First-principles data

Calculations on V2SbTe2 in P6_3/mmc (in the Ni2SbTe2 lattice) with LDA yield a net magnetization of 0.2 Bohr magnetons per atom.
With PBE, we obtain for Cs2FeCdC6N6 in Fm-3m (ε_biax = +2.4% in the (001) plane, all other strains zero) an energy difference ΔE with respect to the unstrained lattice of 6.743 meV per atom and a direction-averaged in-plane stress σ_ip (positive for tension) of 2.224 GPa.